A substitutional Co impurity at the Cu site in CuInSiTe4 (#82) (1 out of 5) was studied in HSE06 hybrid DFT (remark: doubtful: the step to a band edge, which was taken from another method's bands, may not hold here), where its theoretical max. energy gap near E_F equals 1.392 eV.

A neutral O interstitial in MgCdSSe (Cm) (36-atom cell) was studied in HSE06 hybrid DFT, where its theoretical max. energy gap near E_F equals 2.635 eV and its theoretical E_gap (HOMO-LUMO) equals 2.635 eV.

Ba2Ga4PSe7 (#21) (dopants on nearby sites) was studied in HSE06 hybrid DFT, where its theoretical max. energy gap near E_F equals 1.192 eV, its theoretical E_gap (HOMO-LUMO) equals 0.728 eV, its M_tot per cell equals 2 μB, its maximum spin magnetic moment on a single atom equals 0.454 μB and its pair association energy (negative favors association) equals 0.014 eV.

Within HISS, a neutral Ge vacancy (site 4 of 8) in titanium platinum nickel germanide Ti2PtNiGe2 (#6) (simulation box of 48 atoms) is found to have a theoretical max. energy gap near E_F of 0.213 eV and a theoretical E_gap (HOMO-LUMO) of 0.088 eV.

Within WC, a substitutional Ga impurity at the B site in CaB2SiO6 (#148) (doped with 25% gallium) is found to have a theoretical max. energy gap near E_F of 4.195 eV and a theoretical E_gap (HOMO-LUMO) of 4.195 eV.

Within GGA-PBEsol, N substituting for O in K2H2MnOF5 (P21/m) (1 in 4) (remark: not the ground state; doubtful: the moment doesn't fit the electron count, so bands are partly filled on this k-mesh) is found to have a theoretical max. energy gap near E_F of 0.424 eV and a theoretical E_gap (HOMO-LUMO) of 0.000 eV.

Within r2SCAN0, a substitutional Sb impurity at the Mo site in hafnium molybdenum oxide HfMoO4 (#141) (1 out of 4) (remark: doubtful) is found to have a theoretical max. energy gap near E_F of 1.692 eV.

A substitutional Ti impurity at the Nb site in cesium niobium chloride CsNbCl6 (#166) (1 out of 4) was studied in PBE0, where its theoretical max. energy gap near E_F equals 2.640 eV, its theoretical E_gap (HOMO-LUMO) equals 1.126 eV, its M_tot per cell equals 1 μB and its maximum spin magnetic moment on a single atom equals 0.130 μB.

A substitutional Rh impurity at the As site (6-fold site) in As2Se3 (#12) (1 out of 12) was studied in DD-RSH-CAM, where its theoretical max. energy gap near E_F equals 1.024 eV and its theoretical E_gap (HOMO-LUMO) equals 1.024 eV. Measurements on undoped As2Se3 (amorphous) find an optical gap of 1.76 eV (298 K, Tauc gap).

LiCa4B3N6 (Im-3m) was studied in DD-RSH-CAM, where its theoretical max. energy gap near E_F equals 4.054 eV and its theoretical E_gap (HOMO-LUMO) equals 4.054 eV.

A substitutional Gd impurity at the Mo site in scheelite-type BaMoO4 (#88) (1 out of 4) was studied in HISS (remark: doubtful), where its theoretical max. energy gap near E_F equals 2.627 eV. As measured, undoped BaMoO4 (scheelite, I41/a) has an optical gap of 4.47 eV (powder, ball-milled 30 min at 850 rpm, crystallite size 27 nm, UV-Vis absorption).

Within GGA-PBEsol, a substitutional Cl impurity at the F site (next to 1 Hf and 1 Li) in lithium calcium hafnium fluoride Li2CaHfF8 (#82) (1 out of 32) is found to have a theoretical max. energy gap near E_F of 5.637 eV and a theoretical E_gap (HOMO-LUMO) of 5.637 eV.

Within HSE06 hybrid DFT, the indium gallium nitride In2GaN3 (#115) is found to have a theoretical max. energy gap near E_F of 1.043 eV and a theoretical E_gap (HOMO-LUMO) of 1.043 eV.

Bi substituting for Nb in KNbO3 (Pm) (1 in 6) was studied in PBEsol0 (remark: doubtful: the cell isn't fully relaxed), where its theoretical max. energy gap near E_F equals 3.947 eV and its theoretical E_gap (HOMO-LUMO) equals 3.947 eV.

Within HSE06 hybrid DFT, a neutral Rb interstitial in rubidium aluminum sulfide RbAlS2 (#40) (simulation box of 48 atoms) is found to have a theoretical max. energy gap near E_F of 4.134 eV and a theoretical E_gap (HOMO-LUMO) of 0.000 eV.

A substitutional Hg impurity at the Cd site in ordered CdSiP0.5As1.5 (#5) (1 out of 8) was studied in DFT-LDA, where its theoretical max. energy gap near E_F equals 0.641 eV and its theoretical E_gap (HOMO-LUMO) equals 0.641 eV.